DFT results

compound & system & theory & remark & quadrupole coupling C_Q of ¹⁷O [MHz] \\
\hline
InGaZnO₄ (amorphous, low density, 5.53 g/cm³) & O atom (bonded to 1 In, 2 Ga and 1 Zn at 1.90 to 2.31 Å), sample 2, generated by quenching, no defect introduced & LAK on r2SCAN geometries & such values missed their lab check; a learned potential made the glass & 2.58 \\